First-principles data

Q: What does PBEsol, fully quasi-harmonic give for tetragonal Hf2ScLiN4 (I-4m2)?
A: The average linear CTE at 300 K from full quasi-harmonic PBEsol calculations is 10.2 ×10⁻⁶ K⁻¹.

Task: estimate the PBEsol result for tetragonal SnRh2Dy (I4/mmm).
Answer: average linear CTE at 300 K from full quasi-harmonic PBEsol calculations 12.1 ×10⁻⁶ K⁻¹ and PBEsol share of the thermal expansion from γ > 0 modes offset by γ < 0 modes at 300 K 0.0 %

Q: What does PBEsol give for cubic TlRh6Ca4P6 (Im-3m)?
A: The average linear CTE at 300 K from full quasi-harmonic PBEsol calculations is 12.4 ×10⁻⁶ K⁻¹ and the fraction of the positive thermal expansion canceled by negative-Grüneisen modes at 300 K (PBEsol) is 0.0 %.

Task: estimate the PBEsol result for cubic Tb4Sb3 (I-43d).
Answer: average linear CTE at 300 K from full quasi-harmonic PBEsol calculations 12.5 ×10⁻⁶ K⁻¹ and fraction of the positive thermal expansion canceled by negative-Grüneisen modes at 300 K (PBEsol) 0.0 %

Q: What does PBEsol give for cubic Sn7Ir3 (Im-3m)?
A: The average linear CTE at 300 K from full quasi-harmonic PBEsol calculations is 11.3 ×10⁻⁶ K⁻¹, the fraction of the positive thermal expansion canceled by negative-Grüneisen modes at 300 K (PBEsol) is 0.0 % and the mismatch in average coefficient of linear thermal expansion (CLTE) between 300 and 1000 K against a reference of 8 × 10⁻⁶/K (PBEsol) is 3.2 ×10⁻⁶ K⁻¹.

Task: estimate the PBEsol, fully quasi-harmonic result for B2 ZnSm.
Answer: average linear CTE at 300 K from full quasi-harmonic PBEsol calculations 13.9 ×10⁻⁶ K⁻¹

Q: What does PBEsol give for rhombohedral NiFe3LiP12 (R-3)?
A: The average linear CTE at 300 K from full quasi-harmonic PBEsol calculations is 10.0 ×10⁻⁶ K⁻¹ and the fraction of the positive thermal expansion canceled by negative-Grüneisen modes at 300 K (PBEsol) is 1 %.

Q: What does PBEsol give for orthorhombic Nb5B3C (Cmcm)?
A: The average linear CTE at 300 K from full quasi-harmonic PBEsol calculations is 5.2 ×10⁻⁶ K⁻¹.

Q: What does PBEsol give for Mg2Pd6B (Fm-3m)?
A: The average linear CTE at 300 K from full quasi-harmonic PBEsol calculations is 11.1 ×10⁻⁶ K⁻¹ and the fraction of the positive thermal expansion canceled by negative-Grüneisen modes at 300 K (PBEsol) is 0.0 %.

Q: What does PBEsol give for tetragonal GaNdSb2 (I-42d)?
A: The average linear CTE at 300 K from full quasi-harmonic PBEsol calculations is 12.6 ×10⁻⁶ K⁻¹ and the fraction of the positive thermal expansion canceled by negative-Grüneisen modes at 300 K (PBEsol) is 1 %.

Q: What does PBEsol give for CaIrIn4 (Pmma)?
A: The average linear CTE at 300 K from full quasi-harmonic PBEsol calculations is 15.1 ×10⁻⁶ K⁻¹ and the fraction of the positive thermal expansion canceled by negative-Grüneisen modes at 300 K (PBEsol) is 0.0 %.

Q: What does PBEsol give for NaCdBi (F-43m)?
A: The average linear CTE at 300 K from full quasi-harmonic PBEsol calculations is 25.8 ×10⁻⁶ K⁻¹, the fraction of the positive thermal expansion canceled by negative-Grüneisen modes at 300 K (PBEsol) is 0.0 % and the isentropic temperature-pressure coefficient (PBEsol, 300 K) is 14.1 K/GPa.